According to rev-vdW-DF2, the dissociation of adsorbed CH3CH2CH2CH2 into adsorbed CH3CH2CH2CH and H on W(110) (remark: this method missed its lab check) has an activation barrier from the adsorbed reactant of 0.44 eV.
According to r2SCAN, an O atom (bonded to 2 In, 1 Ga and 1 Zn; 3.98 Å from the defect) at interstitial H (charge -1; as a hydroxyl; nearest metals Zn at 2.4 Å, Ga at 2.5 Å, In at 2.6 Å, In at 2.7 Å and Zn at 3.0 Å) in melt-quenched amorphous InGaZnO4 (quench rate 3 K/ps) (remark: such values missed their lab check; a learned potential made the glass; it may ionize in a larger cell; metals trap two of the electrons, and in HSE06 such forms are almost never as stable as charge +1; includes a lasting rearrangement of the glass) has a quadrupole coupling C_Q of ¹⁷O of 2.55 MHz and a field-gradient asymmetry η of 0.48.
At the ωB97M-V/C-PCM//B3LYP-D4 level, the aqueous cleavage of the Si-O bond of Si(OH)3-OH by HF with acetic acid (3 additional explicit water molecules, 1 M preassociated etchant, associative pathway) (remark: this method missed its lab check) shows a Gibbs energy of the product complex relative to the separated reactants (25 °C) of -3.0 kJ/mol.
According to scalar-relativistic ωB97M-V, a pair of neutral Ne and Si atoms in vacuum (lowest-energy state found, with respect to the isolated atoms) (remark: not checked against measurements) has an interaction energy (1.4 Å apart) of 5.149 eV, an interaction energy (1.5 Å apart) of 3.522 eV, an interaction energy (1.6 Å apart) of 2.450 eV, an interaction energy (1.8 Å apart) of 1.213 eV, an interaction energy (2 Å apart) of 0.594 eV and an interaction energy (2.2 Å apart) of 0.277 eV.
At the ωB97X-D3(BJ) level, gaseous TiFCl2⁻ (triplet, anion of: dichlorofluorotitanium) shows a Hirshfeld charge on the Ti atom of 0.17 e, a Hirshfeld charge on the F atom of -0.35 e, a Hirshfeld charge on each Cl atom of -0.41 e, a Hirshfeld spin population on the Ti atom of 1.89, a Hirshfeld spin population on the F atom of 0.01 and a Hirshfeld spin population on each Cl atom of 0.05.
According to rev-vdW-DF2, MoH2(cyclo[CCHCHCHCH])Cp adsorbed on Si-terminated hexagonal MoSi2(10-11) has a shortest bond from adsorbate Mo to surface Si of 2.61 Å, a shortest bond from adsorbate Mo to surface Mo of 3.19 Å, a shortest bond from adsorbate C to surface Si of 1.89 Å, a shortest bond from adsorbate H to surface Mo of 1.88 Å, a longest Mo-C bond length within the adsorbate of 2.36 Å and a longest C-C bond length within the adsorbate of 1.50 Å.
According to ωB97M-V//ωB97X-D3(BJ), gaseous SiH2(SiMe3) (name: dihydrido(trimethylsilyl)silicon) has a change in the cation's energy on relaxing from the neutral's geometry of -0.65 eV and a change in the anion's energy on relaxing from the neutral's geometry of -0.60 eV.
According to ωB97M-V//ωB97X-D3(BJ), the breakup of free CF3SO3H⁻ (a cluster of weakly interacting fragments) into the SO2(OH)⁻ anion and neutral CF3 (parent molecule: trifluoromethanesulfonic acid) (remark: not checked against measurements) has a dissociation energy at 0 K of 1.32 eV.
According to LC-ωPBE-D3(BJ)/SMD//B3LYP-D4 with no outer waters, the aqueous conversion of [Ga(C4H3O6)(H2O)3] (octahedral, singlet, ligand bound by 1 alcohol O and 2 carboxyl O, protonated at alcohol O) to [Ga(C4H4O6)(OH)(H2O)3] (octahedral, singlet, ligand bound by 1 alcohol O and 1 carboxyl O, protonated at alcohol O and carboxyl O) (balanced by liquid water; ligand, in any protonation state: L-tartrate) (remark: not checked against measurements) has a standard Gibbs energy change at 25 °C of 11.8 kJ/mol.
According to RPBE, Nb in hcp Ru at the symmetric tilt grain boundary with boundary plane (10-11) and rotation axis [1-210] (solute coverage of one atom per 0.66 nm²) (remark: only its sign in r2SCAN was checked against measurements) has a Rice-Wang change in the work of separation per solute atom (negative if embrittling) (solute left where the cleavage finds it) of 0.25 eV.
According to LAK + Landauer transport, Mg solute at the fcc Al Σ3 (112)[1-10] STGB (dopant on Al site, 2.56 dopant atoms/nm²) (remark: the same calculation in r2SCAN missed its lab check on pure metals' clean boundaries; the solute changed the boundary's structure; may not be converged) has a specific resistance added to the clean boundary's of 0.002 fΩ m², a specific resistance of 0.353 fΩ m², a mean electron reflection probability of 32.9 % and a Landauer conductance per area of 0.9307 ×10¹⁵ S/m².
At the CCSD(T)//PBE0-D3(BJ) level, the gas-phase reaction Si3H8 + HF → SiH2(SiH3)F + SiH4 (remark: not checked against measurements) shows a reaction enthalpy at 298 K of -112.5 kJ/mol.
According to LDA, wurtzite AlN co-doped with Mg (8.33% of cation sites) and Si (8.33% of cation sites) (no applied stress, one quasirandom Al40Mg4Si4N48 supercell, single-domain homogeneous reversal by way of the h-BN-type structure) (remark: the same calculation in r2SCAN+rVV10 missed its lab check; real films switch at far lower fields) has an intrinsic coercive field from the path's steepest slope (forward) of 27.6 MV/cm and an intrinsic coercive field from the path's steepest slope (backward) of 27.7 MV/cm.
According to r2SCAN+rVV10, a free-standing (100) film of 5 cation layers cut from rock salt (Fm-3m) AlN (bare) (remark: this method missed its lab check) has a change from the bulk in the spacing between cation layers 1 and 2 (counted from the surface, mean of both faces) of -1.7 % and a change from the bulk in the spacing between cation layers 2 and 3 (counted from the surface, mean of both faces) of 0.4 %.
At the HSE06 on r2SCAN geometries level, an O atom (bonded to 4 In; 2.60 Å from the defect) at an O vacancy holding one H (charge -1; as H on metal; the missing O was bonded to 4 In; nearest metals In at 2.2 Å, In at 2.2 Å, In at 2.2 Å, In at 2.3 Å and In at 3.6 Å) in amorphous InGaZnO_x (In/Ga/Zn molar ratio 10/1/1) (remark: such values missed their lab check; a learned potential made the glass; it may ionize in a larger cell; metals trap two of the electrons, and in HSE06 such forms are almost never as stable as charge +1) shows a quadrupole coupling C_Q of ¹⁷O of -2.51 MHz.
According to r2SCAN+rVV10//rev-vdW-DF2, gaseous Cu2(C9H19N2O)2 in the saturated vapor over solid Cu2(C9H19N2O)2 (C9H19N2O has SMILES CCOC(=NC(C)C)[N-]C(C)C) (molecular crystal, space group P21/c, 2 formula units per primitive cell) (remark: the same calculation in rev-vdW-DF2 missed its lab check on differences between like compounds; melting and decomposition are ignored; a very soft mode may overstate the entropy and pressure) has a mole fraction (at the temperature where the vapor pressure is 1 Torr) of 1.
According to r2SCAN, HfO2 in the tetragonal P42/nmc structure with Al replacing 12.5% of the cations and F replacing 6.25% of the anions (stress-free, Hf28Al4O60F4 SQS supercell, one configuration) (remark: not checked against measurements; the tetragonal cell is distorted, and is tetragonal only on average) has a shortest edge of the pseudocubic cell of 5.014 Å, a middle edge of the pseudocubic cell of 5.053 Å and a longest edge of the pseudocubic cell of 5.219 Å.
At the ωB97M-V//ωB97X-D3(BJ) level, the gas-phase dissociation ZrCl(OEt)⁻ → Zr(OEt) + Cl⁻ (remark: not checked against measurements) shows a dissociation energy at 0 K of 2.62 eV.
At the TASK on r2SCAN geometries level, SnO2 (P42/mnm) at a substitutional Zr doping level of 8.6×10²⁰/cm³ (3.12% of Sn positions) (periodically repeated neutral dopants, lattice constants fixed at the undoped r2SCAN values, no SOC) (remark: not checked against measurements) shows a dopant scattering potential for electrons (rms matrix element times cell volume, between states 0.66 Å⁻¹ apart and 1.28 eV from the band edge) of 76 eV Å³.
According to r2SCAN+rVV10, the etch step (*Si)2SiF2 + H(g) → (*Si)SiHF2 + *Si• (H• breaking the Si-Si back bond; once the site has reacted with 1 F2) on Si(111) with one F on each top Si atom (surface unit cell of 1.15 nm²) (remark: not checked against measurements; an adsorbed atom starts beneath the surface) has a reaction energy (from the separated reactants to the product) of -1.56 eV.
At the vdW-DF2 level, HNMe2 adsorbed on bare NiSi(010), in the setting Pnma, whose b is the shortest axis (adsorbed as the whole molecule, 0.89 per square nanometre) (remark: not checked against measurements; the thin slab distorts; the surface is metastable, as it has a lower form) shows an adsorption energy (negative if bound) of -1.03 eV.
According to r2SCAN on r2SCAN+rVV10 geometries, a C atom (bonded to 2 O and C) of intact adsorbed acetic acid on amorphous Al2O3 bearing 7.2 fluorine atoms per square nanometer (adsorbed at an areal density of 0.90/nm²) (remark: one small patch, and a learned potential made the glass; the surface is metastable, as it has a lower form) has a Bader charge of C (ground state) of 1.60 e.
At the r2SCAN level, an In atom (neighbours O at 2.07, 2.07, 2.11, 2.16 and 2.36 Å; nearest metal Zn at 3.11 Å; 2.34 Å from the defect) at an O vacancy (charge +2; the missing O was bonded to 4 In; nearest metals In at 2.0 Å, In at 2.1 Å, In at 2.3 Å, In at 2.6 Å and In at 3.4 Å) in a-In-Zn-O (cation ratio In:Zn = 2:1) (remark: such values missed their lab check, which had only other elements; a learned potential made the glass) shows a quadrupole coupling C_Q of ¹¹⁵In of -197 MHz and a field-gradient asymmetry η of 0.54.
At the ωB97X-D3(BJ) level, the transition state of the gas-phase reaction HN(CH3)2 + Si(OCH3)(OSiH3)3 → CH3OH + Si(OSiH3)3(N(CH3)2) (singlet path, step 2 of 2; second reactant: a molecular model of a methoxy group; surface modeled: silica) shows a H-N distance (bond that the reaction breaks) of 1.16 Å, a H-N Mayer bond order (bond that the reaction breaks) of 0.63, a Si-O distance (bond that the reaction breaks) of 2.71 Å, a Si-O Mayer bond order (bond that the reaction breaks) of 0.06, a H-O distance (bond that the reaction forms) of 1.37 Å and a H-O Mayer bond order (bond that the reaction forms) of 0.34.